Simulation summary

[G0W0@ωB97X-D3(BJ)//ωB97X-D3(BJ)] gaseous Co(CO)(NO)(py), name: carbonyl(nitrosyl)(pyridine)cobalt (remark: not checked against measurements; spin-contaminated): negative of the energy of occupied level 37 relative to vacuum, counted from the highest, degenerate levels grouped = 26.3 eV, negative of the energy of occupied level 38 relative to vacuum, counted from the highest, degenerate levels grouped = 30.3 eV, negative of the energy of occupied level 39 relative to vacuum, counted from the highest, degenerate levels grouped = 33.1 eV, negative of the energy of occupied level 40 relative to vacuum, counted from the highest, degenerate levels grouped = 34.0 eV